Calculated properties

KOsF6 (R-3) / MS2 / maximum spin magnetic moment on a single atom: 2.208 μB
NpPd$_2$Si$_2$ (I4/mmm), (1 0 0)-oriented surface, 4.0 Å film / PBEsol+SOC (remark: not the ground state; doubtful: differences from other cells or methods may come from unequal k-meshes, smearings or other settings) / maximum spin magnetic moment on a single atom: 3.486 μB / maximum on-site orbital magnetic moment (absolute value): 3.486 μB
NpOS (P4/nmm), (1 0 0)-oriented surface, 5.6 Å film / DFT-PBEsol / maximum spin magnetic moment on a single atom: 2.921 μB
GdBi$_2$O$_4$Cl (P4/mmm), under -3% of biaxial strain in the (001) plane / DFT-PBEsol / maximum spin magnetic moment on a single atom: 6.805 μB
BaSrCrO4 (P21/m), (100) surface, 11.1 Å film / DFT (r2SCAN) / maximum spin magnetic moment on a single atom: 1.558 μB
Rb$_2$Co$_2$NiS$_4$ (Fmmm) / DFT (r2SCAN) / maximum spin magnetic moment on a single atom: 1.019 μB
MgCoO$_3$ (R-3), (0001)-oriented surface, 9.0 Å film / HSE03 / maximum spin magnetic moment on a single atom: 1.035 μB
Cs$_2$NaTlF$_6$ (Fm-3m), silicon at the thallium position, 1 in 4 / TASK / maximum spin magnetic moment on a single atom: 0.168 μB
Na$_2$MnSnSe$_4$ (P-4) / DFT (r2SCAN) / maximum spin magnetic moment on a single atom: 4.403 μB
CrAsTe (Pca2$_1$), (1 0 0)-oriented surface, 6.3 Å film / DFT (r2SCAN) / maximum spin magnetic moment on a single atom: 3.243 μB
Ba$_4$P$_2$S (I4$_1$/amd), neutral vacant barium site, 28-atom cell / hybrid DFT (HSE06) (remark: doubtful: differences from other cells or methods may come from unequal k-meshes, smearings or other settings) / maximum spin magnetic moment on a single atom: 0.283 μB
AgCuF6 (R-3) / PBEsol+U / maximum spin magnetic moment on a single atom: 0.959 μB
zinc-blende GaN, chlorine at the nitrogen position, 1 in 16 / r2SCAN+D4 / maximum spin magnetic moment on a single atom: 0.000 μB
RbRuF$_6$ (R-3m), (11-20)-oriented surface, 3.9 Å film / DFT-PBEsol / maximum spin magnetic moment on a single atom: 1.723 μB
alpha-Cu$_3$V$_2$O$_8$ (P-1) / EV93 / maximum spin magnetic moment on a single atom: 0.622 μB
MoBr$_2$Cl$_2$ (C2/m) / HSE12s / maximum spin magnetic moment on a single atom: 0.932 μB